Simulation summary

La$_2$O$_5$Si (C2/c), $\mathrm{V_{O}}$, at (0, 0.25, 0.25), Wyckoff 4e, for the growth condition that minimizes the defect's E$_f$ by r2SCAN with HSE06 band edges (remark: further charges may be stable) → formation energy with Fermi level in mid gap -0.54 eV